Compound	System	Functional	Closest Cu···Cu contact within the cluster [Å]	d_min(O_surf) [Å]	Bader net charge on the supported cluster (positive = electron-deficient) [e]	net Hirshfeld spin moment of the cluster [μB]	Cluster adhesion energy referenced to the unrelaxed gas-phase cluster in its supported shape (positive means bound) [eV]
Cu_6/m-WO₃(001) (clean surface)	lowest heaped or upright form	r²SCAN+rVV10	2.24	1.86	1.70	0.0	7.54